Task: estimate the r2SCAN+rVV10 result for amorphous As50Ge20Te30 (remark: a learned potential made the glass; this method failed its lab check; its conductivities tend to be low).
Answer: k$_{AF}$ (T = 300 K) 0.155 W/(m·K) and thermal diffusivity α at room temperature 0.114 mm²/s

Q: What does HSE give for C$_{O}$ in a-ZrSiO$_4$ (mean over sites) (remark: this method failed its lab check; a learned potential made the glass)?
A: The (-/2-) defect level above the top of the valence band is 3.86 eV, the (-/2-) defect level below the bottom of the conduction band is 1.71 eV, the (2+/0) defect level above the top of the valence band is 3.19 eV, the (2+/0) defect level below the bottom of the conduction band is 2.37 eV, the (+/-) defect level above the top of the valence band is 3.56 eV and the (+/-) defect level below the bottom of the conduction band is 2.01 eV.

Q: What does r2SCAN+rVV10 give for a-SiCaBAlON (16.4 at.% Si, 10 at.% Ca, 7.6 at.% B, 6 at.% Al, 54.1 at.% O and 6 at.% N) (remark: a learned potential made the glass)?
A: The harmonic specific heat at 100 K is 0.283 J/(g K), the harmonic specific heat at 150 K is 0.438 J/(g K), the harmonic specific heat at 200 K is 0.565 J/(g K), the harmonic specific heat at 250 K is 0.669 J/(g K), the harmonic specific heat at room temperature is 0.756 J/(g K) and the harmonic specific heat at 400 K is 0.885 J/(g K).

Q: What does r2SCAN+rVV10 give for a-LaAlON (24.8 at.% La, 15.8 at.% Al, 56.4 at.% O and 3 at.% N) (remark: a learned potential made the glass; this method failed its lab check; its conductivities tend to be low)?
A: The Allen–Feldman thermal conductivity κ$_{AF}$ at T = 100 K is 0.399 W/(m·K), the Allen–Feldman thermal conductivity κ$_{AF}$ at T = 150 K is 0.541 W/(m·K), the Allen–Feldman thermal conductivity κ$_{AF}$ at T = 200 K is 0.638 W/(m·K), the Allen–Feldman thermal conductivity κ$_{AF}$ at T = 250 K is 0.704 W/(m·K), the Allen–Feldman thermal conductivity κ$_{AF}$ at T = 400 K is 0.804 W/(m·K) and the Allen–Feldman thermal conductivity κ$_{AF}$ at T = 500 K is 0.834 W/(m·K).

Q: What does r2SCAN+rVV10 give for amorphous indium zinc aluminum oxide (In$_{0.81}$Zn$_{0.12}$Al$_{0.07}$O$_{1.44}$) (remark: a learned potential made the glass; this method failed its lab check; its conductivities tend to be low)?
A: The k$_{AF}$ (T = 300 K) is 0.783 W/(m·K) and the thermal diffusivity α at room temperature is 0.312 mm²/s.

Task: estimate the r2SCAN+rVV10 result for amorphous C85Si10H5 at 2.803 g/cm³ (remark: a learned potential made the glass).
Answer: harmonic specific heat at 100 K 0.108 J/(g K), harmonic specific heat at 150 K 0.248 J/(g K), harmonic specific heat at 200 K 0.407 J/(g K), harmonic specific heat at 250 K 0.570 J/(g K), harmonic specific heat at room temperature 0.725 J/(g K) and harmonic specific heat at 400 K 0.992 J/(g K)

Task: estimate the r2SCAN+rVV10 result for amorphous aluminum zirconium lanthanum titanium oxide (Zr/(Al+Zr+La+Ti) = 0.17, La/(Al+Zr+La+Ti) = 0.16, Ti/(Al+Zr+La+Ti) = 0.11) (remark: a learned potential made the glass; this method failed its lab check; its conductivities tend to be low).
Answer: Allen–Feldman thermal conductivity κ$_{AF}$ at T = 600 K 1.23 W/(m·K)

Task: estimate the r2SCAN with HSE06's shift result for a-Te-Si-Sn (19 at.% Si and 14 at.% Sn, balance Te) (remark: a learned potential made the glass; this method failed a lab check: Tauc gap, between like materials).
Answer: computed optical band gap E$_g$ from the Tauc plot 0.801 eV

Task: estimate the r²SCAN result for a-Ni$_5$WB$_4$ (remark: a learned potential made the glass).
Answer: harmonic specific heat at 500 K 0.437 J/(g K) and harmonic specific heat at 600 K 0.448 J/(g K)

Q: What does r²SCAN give for Fe-Co-B metallic glass (36 at.% Co and 14 at.% B, balance Fe) (remark: a learned potential made the glass)?
A: The mass per unit volume is 7.869 g/cm³, the mean coordination number (MCN) is 12.455, the bond length averaged over all bonds is 2.488 angstrom and the energy of formation ΔE$_f$ is 0.035 eV/atom.

Q: What does r2SCAN+rVV10 give for a-SiSrBON (25.4 at.% Si, 10.3 at.% Sr, 7.3 at.% B, 26.2 at.% O and 30.7 at.% N) (remark: a learned potential made the glass)?
A: The harmonic specific heat at 500 K is 0.775 J/(g K) and the harmonic specific heat at 600 K is 0.824 J/(g K).

Task: estimate the r2SCAN+rVV10 result for amorphous Hf80Ba20 oxide (remark: a learned potential made the glass).
Answer: harmonic specific heat at 100 K 0.125 J/(g K), harmonic specific heat at 150 K 0.179 J/(g K), harmonic specific heat at 200 K 0.220 J/(g K), harmonic specific heat at 250 K 0.251 J/(g K), harmonic specific heat at room temperature 0.273 J/(g K) and harmonic specific heat at 400 K 0.301 J/(g K)